Compound & Symmetry & System & Theory & Remark & Result \\
\hline
CaF2 & Fm-3m & O on F's site next to O on F's site, charge +1, D2h symmetry, atom: one of the defect's two O, with 1 O, 4 Ca and 4 F as neighbours & r2SCAN meta-GGA & - & single-atom (Einstein) wavenumber (stiffest axis, with all other atoms held) 841 cm-1; single-atom (Einstein) wavenumber (middle axis, with all other atoms held) 381 cm-1; single-atom (Einstein) wavenumber (softest axis, with all other atoms held) 200 cm-1 \\
dissociation step AlH(CH$_3$)$_2$(a) → AlH(CH$_3$)(a) + CH$_3$(a) on the Al-terminated Al$_3$Ta(110) slab with extra Al preadsorbed at an areal density of 17.2 nm⁻² & - & simulation cell of 1.4 nm² in the surface plane & optB88-vdW//rev-vdW-DF2 & the same calculation in rev-vdW-DF2 missed its lab check on clean surfaces' barriers; the surface itself rearranges; the barrier may be too high, as the path starts above the reactants' lowest state & reverse activation barrier from the separately adsorbed products 0.26 eV \\
cubic BN (F-43m) doped with Ge on 1.56% of the B sites (1.3×10²¹ cm⁻³) & - & periodically doped with neutral impurities, r2SCAN cell parameters from before doping, excluding SOC & LAK on r²SCAN geometries & the same calculation in HSE06 missed its lab check & calculated change in the band gap on doping (between the host-like band edges) -0.115 eV \\
water attack on B(OH)$_2$–OSi(OH)$_3$ with B–O bond rupture in the aqueous phase (molecular model of borosilicate glass) & - & model with 4 extra explicit waters, reacting associatively in pure water & ωB97M-V/SMD//B3LYP-D4 & this method missed its lab check; the change with temperature is unreliable & Gibbs energy barrier at 80 °C (largest rise from the reactants or any minimum reached first) 67.8 kJ/mol; log10 of the Eyring rate per bond in s⁻¹ (80 °C, in pure water) 2.8; Gibbs energy barrier at 160 °C (largest rise from the reactants or any minimum reached first) 85.1 kJ/mol; log10 of the Eyring rate per bond in s⁻¹ (160 °C, in pure water) 2.7 \\